Simulation summary

- PtSbS [P213]: DFT-r2SCAN density 9.52 g/cm³, energy above competing phases 29 meV/atom, cohesive energy 4.19 eV/atom, states at Fermi level 0.42 per eV per atom
- TcYI [R-3m]: DFT-r2SCAN density 5.81 g/cm³, energy above competing phases -19 meV/atom, cohesive energy 4.74 eV/atom, states at Fermi level 0.35 per eV per atom
- HfY2O5 [Cmcm]: DFT-r2SCAN density 5.84 g/cm³, energy above competing phases 50 meV/atom, cohesive energy 7.43 eV/atom
- HgCdSeS [Cc]: r2SCAN+rVV10 density 6.53 g/cm³, energy above competing phases 41 meV/atom, cohesive energy 2.44 eV/atom
- α-VSr2O4: r2SCAN+U density 5.16 g/cm³, energy above competing phases -10 meV/atom
- C2H6SeSCl2 [P21]: r2SCAN+rVV10 density 2.13 g/cm³, energy above competing phases 45 meV/atom, cohesive energy 3.42 eV/atom
- Mn3Mg2O8 [P63mc]: r2SCAN+U density 4.28 g/cm³, energy above competing phases 21 meV/atom
- Ruddlesden–Popper Zr2Ba3O7: DFT-r2SCAN density 6.08 g/cm³, energy above competing phases -1 meV/atom, cohesive energy 6.59 eV/atom
- AlTiZr [P63/mmc]: DFT-r2SCAN density 4.96 g/cm³, energy above competing phases 35 meV/atom, cohesive energy 5.02 eV/atom, states at Fermi level 0.93 per eV per atom
- Sn2CuCoHf2 [P3m1]: DFT-r2SCAN density 10.88 g/cm³, cohesive energy 5.01 eV/atom, states at Fermi level 0.11 per eV per atom
- SnMg2SiN4 [I-42m]: r2SCAN+rVV10 density 4.35 g/cm³, energy above competing phases 72 meV/atom, cohesive energy 4.81 eV/atom
- Nb4BaO6 [P4/mmm]: DFT-r2SCAN density 6.96 g/cm³, energy above competing phases -3 meV/atom, cohesive energy 6.74 eV/atom, states at Fermi level 0.21 per eV per atom
- SnCoY [Pnma]: DFT-r2SCAN density 7.00 g/cm³, energy above competing phases 66 meV/atom, cohesive energy 4.54 eV/atom, states at Fermi level 0.53 per eV per atom
- MgFeCr4O8 [F-43m]: r2SCAN+U density 4.71 g/cm³, energy above competing phases 2 meV/atom
- chalcopyrite InAgTe2: r2SCAN+rVV10 density 5.93 g/cm³, energy above competing phases -20 meV/atom, cohesive energy 3.03 eV/atom [expt.: density 6.12 g/cm³ (chalcopyrite, X-ray), cohesive energy 2.68 eV per atom (heat of atomization)]
- ZnBaOSe [Cmcm]: r2SCAN+rVV10 density 6.02 g/cm³, energy above competing phases 6 meV/atom, cohesive energy 4.39 eV/atom
- ZnHg2S3 [Cmc21]: r2SCAN+rVV10 density 6.70 g/cm³, energy above competing phases 32 meV/atom, cohesive energy 2.52 eV/atom
- Ti3CaSr2O9 [P4/mmm]: DFT-r2SCAN density 4.74 g/cm³, energy above competing phases 23 meV/atom, cohesive energy 6.44 eV/atom
- RhNiF6 [R-3]: r2SCAN+U density 4.81 g/cm³, energy above competing phases -41 meV/atom
- GaCdSbS [Pmm2]: DFT-r2SCAN density 5.10 g/cm³, cohesive energy 2.71 eV/atom, states at Fermi level 0.157 per eV per atom
- La2CCl [R-3m]: DFT-r2SCAN density 5.71 g/cm³, energy above competing phases -39 meV/atom, cohesive energy 5.45 eV/atom, states at Fermi level 0.41 per eV per atom
- B2 MnNi [Pm-3m]: DFT-r2SCAN density 7.57 g/cm³, energy above competing phases -65 meV/atom, cohesive energy 4.23 eV/atom, states at Fermi level 0.51 per eV per atom
- Ca3Ag4Al5Si2 [Immm]: DFT-r2SCAN density 4.48 g/cm³, cohesive energy 3.42 eV/atom, states at Fermi level 0.311 per eV per atom
- CuCrTi4Ge5 [I222]: DFT-r2SCAN density 6.67 g/cm³, energy above competing phases 55 meV/atom, cohesive energy 4.58 eV/atom, states at Fermi level 0.60 per eV per atom